Compound & Space group & Case & Theory & Result \\
\hline
Ge$_{2}$Nb$_{2}$Si$_{4}$W & #12 & - & PET-MAD-S 1.6 (machine-learned potential) & polycrystalline shear modulus in the Voigt-Reuss-Hill approximation 144.4 GPa; isotropic Young's modulus in the Voigt–Reuss–Hill (VRH) scheme 333.1 GPa; Voigt-Reuss-Hill Poisson ratio ν$_{VRH}$ 0.153; longitudinal sound velocity v$_{l}$ (polycrystalline) 6.688 km s⁻¹; polycrystalline transverse sound velocity 4.280 km s⁻¹; Debye temperature from elastic wave velocities 571.8 K \\
Gd2CoAl4Si2 & I4/mmm & - & PET-OMat-S (machine-learned potential) & polycrystalline shear modulus in the Voigt-Reuss-Hill approximation 63.33 GPa; isotropic Young's modulus in the Voigt–Reuss–Hill (VRH) scheme 153.6 GPa; stiffness matrix element C11 177.0 GPa; stiffness matrix element C12 46.21 GPa; stiffness matrix element C13 41.93 GPa; stiffness matrix element C33 188.8 GPa \\
Pb$_{3}$Te$_{4}$Zn & #166 & - & PBEsol & polycrystalline shear modulus in the Voigt-Reuss-Hill approximation 10.42 GPa; isotropic Young's modulus in the Voigt–Reuss–Hill (VRH) scheme 29.16 GPa; stiffness matrix element C11 57.63 GPa; stiffness matrix element C12 45.34 GPa; stiffness matrix element C13 39.49 GPa; stiffness matrix element C33 69.68 GPa \\
Sn2CdO2I2 & C2/m & - & vdW-DF-cx & polycrystalline shear modulus in the Voigt-Reuss-Hill approximation 17.98 GPa; isotropic Young's modulus in the Voigt–Reuss–Hill (VRH) scheme 46.16 GPa; Voigt-Reuss-Hill Poisson ratio ν$_{VRH}$ 0.284 \\
CaCu$_{3}$Te$_{4}$ & #215 & - & SevenNet-l3i5 (machine-learned potential) & polycrystalline shear modulus in the Voigt-Reuss-Hill approximation 11.26 GPa; isotropic Young's modulus in the Voigt–Reuss–Hill (VRH) scheme 30.86 GPa; stiffness matrix element C11 59.15 GPa; stiffness matrix element C12 30.12 GPa; stiffness matrix element C44 9.48 GPa; Voigt-Reuss-Hill Poisson ratio ν$_{VRH}$ 0.371 \\
AgLiSc$_{2}$ & #63 & - & PET-OMat-S (machine-learned potential) & polycrystalline shear modulus in the Voigt-Reuss-Hill approximation 19.70 GPa; isotropic Young's modulus in the Voigt–Reuss–Hill (VRH) scheme 52.87 GPa; Voigt-Reuss-Hill Poisson ratio ν$_{VRH}$ 0.342; longitudinal sound velocity v$_{l}$ (polycrystalline) 4.427 km s⁻¹; polycrystalline transverse sound velocity 2.169 km s⁻¹; Debye temperature from elastic wave velocities 265.9 K \\
SSe$_{9}$Ti$_{5}$ & #156 & on the lattice of Hf5SSe9 & r²SCAN+D3(BJ) & polycrystalline shear modulus in the Voigt-Reuss-Hill approximation 16.32 GPa; isotropic Young's modulus in the Voigt–Reuss–Hill (VRH) scheme 35.73 GPa; stiffness matrix element C11 82.42 GPa; stiffness matrix element C12 9.18 GPa; stiffness matrix element C13 -0.56 GPa \\
Co$_{5}$Mg$_{2}$O$_{7}$ & #44 & - & rigid-ion Morse (force field) & polycrystalline shear modulus in the Voigt-Reuss-Hill approximation 32.05 GPa; isotropic Young's modulus in the Voigt–Reuss–Hill (VRH) scheme 88.24 GPa; Voigt-Reuss-Hill Poisson ratio ν$_{VRH}$ 0.377; longitudinal sound velocity v$_{l}$ (polycrystalline) 6.010 km s⁻¹; polycrystalline transverse sound velocity 2.674 km s⁻¹; Debye temperature from elastic wave velocities 391.8 K \\